DFT results

formula	space group	method	volume [Å³/atom]
HfRuN2	P4/mmm	RPBE	11.2